Simulation summary

Cd(OH)2 in P31m / r2SCAN+D3 / theoretical direct gap E_g^dir 2.33 eV
Cu3SbSe3 in #148 / r2SCANh / theoretical direct gap E_g^dir 1.30 eV / density ρ 6.07 g/cm3
CrTiO3 in #10 / r2SCAN+U / theoretical direct gap E_g^dir 1.22 eV
Cs3(TeO3)I in #160 / HSE06 hybrid DFT / theoretical direct gap E_g^dir 4.85 eV
KTlO2 in #140 / HSE06 hybrid DFT / theoretical direct gap E_g^dir 2.10 eV
RbI3 in Pnma / HSE06 hybrid DFT / theoretical direct gap E_g^dir 2.69 eV
BaPbTi2O6 in #107 / HSE06 hybrid DFT / theoretical direct gap E_g^dir 3.65 eV
KBBr4 in Ama2 / DFT (PBE) / theoretical direct gap E_g^dir 4.61 eV
Rb2NiF4 in I4/mmm / HSE06 hybrid DFT / theoretical direct gap E_g^dir 6.33 eV
BaCa(CO3)2 in P-1 / HSE06 hybrid DFT / theoretical direct gap E_g^dir 6.82 eV
anticotunnite Li2S / r2SCAN meta-GGA / theoretical direct gap E_g^dir 4.76 eV
Sr2Hf2Ta2O11 in #11 / HSE06 hybrid DFT / theoretical direct gap E_g^dir 5.26 eV / theoretical band gap including spin-orbit coupling 4.97 eV / density ρ 8.27 g/cm3 / signed distance to the hull of all other phases (positive above) 35 meV per atom